Calculated properties

PET-MAD-S 1.6+D3(BJ) (machine-learned potential) gives rhombohedral RbCuF6 (#148) a lowest optical phonon at the zone centre (negative if imaginary) of 47.70 cm⁻¹.